Computed values

Ga5NPAs3 (space group Cm, No. 8), (0 1 0) facet, 7.6 Å thick film | HSEsol | IP: 5.67 eV
RaAs2O6 (space group P-31m, No. 162), (10-11) facet, 7.0 Å thick film | r2SCAN+rVV10 | IP: 6.18 eV
Bi3SbSe6 (space group P21/m), (010) surface, 6.1 Å film | DFT-PBEsol (remark: doubtful: the cells may differ in a second way, such as a distortion that only some of them made, so their differences needn't come from the stated change) | IP: 5.17 eV
BeMgSe2 (space group I-42d, No. 122), (1 1 0) facet, 8.0 Å thick film | DFT-r2SCAN | IP: 6.35 eV
Zn2Cd3MgS6 (space group P31m, No. 157), (10-10) facet, 12.0 Å thick film | DFT-r2SCAN | IP: 6.43 eV
MgTe (space group Pmmn, No. 59), (0 1 0) facet, 7.0 Å thick film | SCAN+rVV10 | IP: 5.81 eV
ScLuY2O6 (space group P2_1/c, No. 14), (0 1 0) facet, 5.5 Å thick film | DFT-HSE06 | IP: 6.48 eV
ZnSnSeTe, two-dimensional (2D) nanosheet | DFT-HSE06 (remark: doubtful) | IP: 6.35 eV
LaCsTe2 (space group R-3m, No. 166), (11-20) facet, 11.7 Å thick film | GAM | IP: 3.99 eV
AlLiSe2 (space group Pna2_1, No. 33), (0 1 0) facet, 16.5 Å thick film | DFT-HSE06 | IP: 6.86 eV
HgP2 (space group P4_32_12, No. 96), (0 0 1) facet, 14.7 Å thick film | DFT-r2SCAN | IP: 4.94 eV
SnAuYCa (space group F-43m, No. 216), (1 1 0) facet, 5.2 Å thick film | DFT-PBEsol | IP: 3.44 eV
L-Mg2NF, (0 0 1) facet, 5.0 Å thick film | DFT-PBEsol | IP: 3.96 eV
BiVO4 (space group Pbcn), (010) surface, 5.9 Å film | r2SCAN+rVV10 | IP: 7.70 eV
NaK2I3 (space group Immm, No. 71), (1 0 0) facet, 4.8 Å thick film | SCAN+rVV10 | IP: 6.10 eV
Zn2KCsAs2 (space group P-3m1, No. 164), (11-20) facet, 8.4 Å thick film | DFT-PBEsol | IP: 3.55 eV
SnZrSr2O6 (space group P2_1/c, No. 14), (0 1 0) facet, 5.8 Å thick film | DFT-PBEsol | IP: 5.08 eV
TlBa2PCl2 (space group P-6m2, No. 187), (11-20) facet, 8.9 Å thick film | DFT (LDA) | IP: 3.11 eV
ScGaAl2O6 (space group P-3m1), (10-10) surface, 10.9 Å film | r2SCAN+rVV10 | IP: 6.26 eV
Al2InB2As5 (space group R3m, No. 160), (11-20) facet, 5.7 Å thick film | HISS | IP: 5.01 eV
InGa4AsSb4 (space group Imm2), (100) surface, 6.5 Å film | DFT-r2SCAN | IP: 4.92 eV
GaCdSbSe (space group R3m, No. 160), (11-20) facet, 15.1 Å thick film | DFT-HSE06 | IP: 5.34 eV
ZnCd3S2Te2 (space group P3m1, No. 156), (11-20) facet, 8.5 Å thick film | DFT-PBEsol | IP: 5.59 eV
ScOI (space group C2/m), sheet, 1 layer | rVV10 | IP: 5.85 eV